Calculated properties

Compound	Space group	Method	Result
Ta₃Re₃Si₂B	#189	GGA-PBEsol	electron-phonon-coupling-weighted log-average phonon energy 17.5 meV; defect-free London length λL 91 nm; clean-limit coherence length 85 nm; superconducting gap variation over the Fermi surface 28 %; λ⟨ω²⟩ 316 meV²
CaAlSiH	#129	GGA-PBEsol	electron-phonon-coupling-weighted log-average phonon energy 20.0 meV; λ⟨ω²⟩ 245 meV²
La₃AlO	#221	GGA-PBEsol	electron-phonon-coupling-weighted log-average phonon energy 13.5 meV; λ⟨ω²⟩ 97 meV²
rock-salt ZrAs	-	GGA-PBEsol	electron-phonon-coupling-weighted log-average phonon energy 13.2 meV; defect-free London length λL 43 nm; clean-limit coherence length 104 nm; superconducting gap variation over the Fermi surface 71 %; λ⟨ω²⟩ 192 meV²
LaAg₅	#216	GGA-PBEsol	electron-phonon-coupling-weighted log-average phonon energy 8.8 meV; λ⟨ω²⟩ 29 meV²
PtCuBe₄	#216	GGA-PBEsol	electron-phonon-coupling-weighted log-average phonon energy 30.5 meV; λ⟨ω²⟩ 631 meV²
TiGeSi	#63	r²SCAN	electron-phonon-coupling-weighted log-average phonon energy 27.1 meV; r2SCAN product λ⟨ω²⟩ of EPC constant and mean square phonon frequency 183 meV²
LuCuSb₂	#129	GGA-PBEsol	electron-phonon-coupling-weighted log-average phonon energy 9.1 meV; defect-free London length λL 42 nm; clean-limit coherence length 8181 nm; λ⟨ω²⟩ 58 meV²
Hf₂InC MAX phase	#194	GGA-PBEsol	electron-phonon-coupling-weighted log-average phonon energy 19.0 meV; λ⟨ω²⟩ 155 meV²
PtAg₃	#221	GGA-PBEsol	electron-phonon-coupling-weighted log-average phonon energy 11.8 meV; λ⟨ω²⟩ 30 meV²
HfOs	#221	GGA-PBEsol	electron-phonon-coupling-weighted log-average phonon energy 17.5 meV; λ⟨ω²⟩ 30 meV²
Ta3Sb	Pm-3n	GGA-PBEsol	electron-phonon-coupling-weighted log-average phonon energy 14.1 meV; λ⟨ω²⟩ 83 meV²
BiTa2S4	R-3m	GGA-PBEsol	electron-phonon-coupling-weighted log-average phonon energy 11.4 meV; defect-free London length λL 62 nm; clean-limit coherence length 152 nm; superconducting gap variation over the Fermi surface 143 %; λ⟨ω²⟩ 242 meV²
Ti₅ON₄	#166	GGA-PBEsol	electron-phonon-coupling-weighted log-average phonon energy 25.8 meV; defect-free London length λL 45 nm; clean-limit coherence length 16 nm; superconducting gap variation over the Fermi surface 43 %; λ⟨ω²⟩ 1338 meV²
ThIrP	#156	GGA-PBEsol	electron-phonon-coupling-weighted log-average phonon energy 11.0 meV; defect-free London length λL 74 nm; clean-limit coherence length 492 nm; λ⟨ω²⟩ 144 meV²; μ₀H_c(0 K) 7 mT
Li₂PdGe	#216	r²SCAN	electron-phonon-coupling-weighted log-average phonon energy 14.5 meV; λL (clean limit, r2SCAN) 32 nm; intrinsic coherence length ξ0 from r²SCAN 815 nm; r2SCAN superconducting gap anisotropy on the Fermi surface 24 %; r2SCAN product λ⟨ω²⟩ of EPC constant and mean square phonon frequency 228 meV²
SrCaAl2Ge2	P-6m2	GGA-PBEsol	electron-phonon-coupling-weighted log-average phonon energy 10.8 meV; defect-free London length λL 80 nm; clean-limit coherence length 830 nm; λ⟨ω²⟩ 126 meV²
Rh₃H₈	#221	r²SCAN	electron-phonon-coupling-weighted log-average phonon energy 41.8 meV; λL (clean limit, r2SCAN) 69 nm; intrinsic coherence length ξ0 from r²SCAN 17 nm; r2SCAN superconducting gap anisotropy on the Fermi surface 43 %; r2SCAN product λ⟨ω²⟩ of EPC constant and mean square phonon frequency 5261 meV²
Tc₂AlSi₂	#139	GGA-PBEsol	electron-phonon-coupling-weighted log-average phonon energy 24.6 meV; defect-free London length λL 65 nm; clean-limit coherence length 30 nm; superconducting gap variation over the Fermi surface 70 %; λ⟨ω²⟩ 555 meV²
YRh₂	#227	r²SCAN	electron-phonon-coupling-weighted log-average phonon energy 14.2 meV; r2SCAN product λ⟨ω²⟩ of EPC constant and mean square phonon frequency 77 meV²
BaZr₂P₃	#164	GGA-PBEsol	electron-phonon-coupling-weighted log-average phonon energy 20.5 meV; defect-free London length λL 65 nm; clean-limit coherence length 3506 nm; λ⟨ω²⟩ 230 meV²
Ni₂CuCdN	#123	GGA-PBEsol	electron-phonon-coupling-weighted log-average phonon energy 18.5 meV; λ⟨ω²⟩ 127 meV²
ScZrRhPd	#216	GGA-PBEsol	electron-phonon-coupling-weighted log-average phonon energy 9.3 meV; defect-free London length λL 49 nm; clean-limit coherence length 93 nm; superconducting gap variation over the Fermi surface 52 %; λ⟨ω²⟩ 119 meV²
NaCl-type ThP	-	GGA-PBEsol	electron-phonon-coupling-weighted log-average phonon energy 16.1 meV; λ⟨ω²⟩ 147 meV²; μ₀H_c(0 K) 0 mT
Ti2Os	I4/mmm	GGA-PBEsol	electron-phonon-coupling-weighted log-average phonon energy 24.2 meV; defect-free London length λL 51 nm; clean-limit coherence length 462 nm; λ⟨ω²⟩ 309 meV²
phi-AgIn₂	-	GGA-PBEsol	electron-phonon-coupling-weighted log-average phonon energy 8.0 meV; defect-free London length λL 31 nm; clean-limit coherence length 721 nm; superconducting gap variation over the Fermi surface 38 %; λ⟨ω²⟩ 56 meV²
ScMgZr	P4mm	GGA-PBEsol	electron-phonon-coupling-weighted log-average phonon energy 14.7 meV; defect-free London length λL 79 nm; clean-limit coherence length 263 nm; superconducting gap variation over the Fermi surface 150 %; λ⟨ω²⟩ 142 meV²
LaCl	#194	GGA-PBEsol	electron-phonon-coupling-weighted log-average phonon energy 14.8 meV; λ⟨ω²⟩ 71 meV²
La₂Mg	#139	GGA-PBEsol	electron-phonon-coupling-weighted log-average phonon energy 6.8 meV; defect-free London length λL 64 nm; clean-limit coherence length 64 nm; superconducting gap variation over the Fermi surface 32 %; λ⟨ω²⟩ 69 meV²
Sr₂Rh₂Ir₃B₄	#22	GGA-PBEsol	electron-phonon-coupling-weighted log-average phonon energy 25.8 meV; defect-free London length λL 77 nm; clean-limit coherence length 46 nm; superconducting gap variation over the Fermi surface 92 %; λ⟨ω²⟩ 970 meV²
Hf₄MoPd	#123	GGA-PBEsol	electron-phonon-coupling-weighted log-average phonon energy 10.2 meV; defect-free London length λL 63 nm; clean-limit coherence length 30 nm; superconducting gap variation over the Fermi surface 68 %; λ⟨ω²⟩ 157 meV²
Cd₆In₅	#123	GGA-PBEsol	electron-phonon-coupling-weighted log-average phonon energy 4.8 meV; defect-free London length λL 37 nm; clean-limit coherence length 406 nm; superconducting gap variation over the Fermi surface 21 %; λ⟨ω²⟩ 45 meV²